First-principles data

Within rev-vdW-DF2//r2SCAN+rVV10, the removal of one surface atom as SiCl3(g) on Si(100)-(2×1), with one H on each dimer atom, after adsorbing 3.4 HCl per nm² (1.18 nm² cell) (remark: not checked against measurements; a rebuilt layer, which a real surface needn't reach; an upper bound) is found to have a removal energy (at the easiest site found, with any ligands taken from the surface) of 2.98 eV. The removal of one surface atom as H2O(g) on initially bare monoclinic HfO2(-111), after adsorbing 10.7 HF per nm² (1.31 nm² cell) was studied in r2SCAN+rVV10 (remark: not checked against measurements; a rebuilt layer, which a real surface needn't reach; an upper bound), where its removal energy (at the easiest site found, with any ligands taken from the surface) equals 1.16 eV. Within rev-vdW-DF2//r2SCAN+rVV10, the removal of one surface atom as Al(g) on Al(110) surface carrying 17.8 adsorbed oxygen atoms per nm², with no termination before adsorption (in-plane supercell area: 0.90 nm2) (remark: not checked against measurements; a rebuilt layer, which a real surface needn't reach; an upper bound) is found to have a removal energy (at the easiest site found, with any ligands taken from the surface) of 3.63 eV. Within r2SCAN+rVV10, the removal of one surface atom as CuI2(g) on Cu(100) surface carrying 3.9 adsorbed iodine atoms per nm², with no termination before adsorption (in-plane supercell area: 1.01 nm2) (remark: not checked against measurements; an upper bound) is found to have a removal energy (at the easiest site found, with any ligands taken from the surface) of 5.86 eV.